Cs2KIrO6 (space group Fm-3m) by r2SCAN shifted to the HSE06 gap → linear absorption coefficient (direct transitions, 589 nm) 13 per μm, ideal solar cell efficiency for a 0.5 μm thick absorber with direct absorption only 24.0 %
MgNiGeO4 (space group Imma) by r2SCAN+U shifted to the HSE06 gap → index of refraction along a at a wavelength of 589 nm 1.89, refractive index along the b axis at 589 nm 1.91, refractive index nc at 589 nm 1.90
LaAg4Ga (space group F-43m) by DFT (r2SCAN) → Ga 4s orbital occupancy per atom 1.4, DOS-weighted average of E − E_VBM over occupied Ga 4s states -5.69 eV, Ga 4p orbital occupancy per atom 2.5, DOS-weighted average of E − E_VBM over occupied Ga 4p states -1.81 eV
Mg4As2O (space group I4/mmm) by DFT (r2SCAN) → bulk modulus divided by modulus of rigidity 1.53, longitudinal wave speed cL 6.41 km s⁻¹, speed of sound (transverse waves) 3.79 km s⁻¹, average speed of sound 4.20 km s⁻¹, Debye temperature θD 491 K, κ_min 1.2 W/m-K
Ba4AgP (space group P4/mmm) by DFT (r2SCAN) → L* value 56, CIELAB a* -1, CIELAB b* -18, C* 18
C5H6F6O2 (space group P1) by r2SCAN+rVV10 → E_hull 245 meV/atom, cohesive energy per atom 4.38 eV/atom, ρ 2.05 g cm⁻³
MgMn2Pd5 (space group I4/mmm) by DFT (r2SCAN) → real part ε1 of the complex permittivity for 633 nm light -5.6, imaginary relative permittivity (2nk) at 633 nm 30
AgAu5Al2 (space group Immm) by DFT (r2SCAN) → real part ε1 of the complex permittivity for 633 nm light -17, imaginary relative permittivity (2nk) at 633 nm 14
Sr5Au4Ge (space group P4/mmm) by DFT (r2SCAN) → imaginary part of the dielectric constant due to interband transitions at 3 eV 6.9, imaginary part of the dielectric constant due to interband transitions at 5 eV 4.5
Y2CoCu (space group Amm2) by DFT (r2SCAN) → C11 101 GPa, C12 57.7 GPa, C13 62.1 GPa, C22 92.1 GPa, C23 43.6 GPa, C33 91.2 GPa
CaPd2Si2 (space group I4/mmm) by DFT (r2SCAN) → L* value 81, CIELAB a* 2, CIELAB b* 15, C* 15
K3Sr2PaTe6 (space group C2/m) by hybrid DFT (HSE06) → computed lowest direct bandgap 2.35 eV, computed band gap with SOC 2.05 eV, computed minimum vertical band gap in the presence of SOC 2.14 eV
Y4N3S (space group P63/mmc) by DFT (r2SCAN) → bulk modulus B0 143 GPa
Ce2PaS6 (space group Immm) by DFT (r2SCAN) → intraband plasma frequency 0.72 eV, vF,rms 0.85 ×10⁵ m/s, ρ0 × λ 84.3 ×10⁻¹⁶ Ω m², ωp,min 0.03 eV, largest principal plasma frequency 1.06 eV, ρ × λ (best axis) 39.3 ×10⁻¹⁶ Ω m²
LaRu2GeP (space group I4mm) by DFT (r2SCAN) → imaginary part of the dielectric constant due to interband transitions at 0.5 eV 16, imaginary part of the dielectric constant due to interband transitions at 0.75 eV 22, imaginary part of the dielectric constant due to interband transitions at 1 eV 21, imaginary part of the dielectric constant due to interband transitions at 1.25 eV 15, imaginary part of the dielectric constant due to interband transitions at 1.5 eV 13, imaginary part of the dielectric constant due to interband transitions at 2 eV 15
YS2Cl2 (space group P-1) by hybrid DFT (HSE06) → computed lowest direct bandgap 2.49 eV, computed band gap with SOC 2.37 eV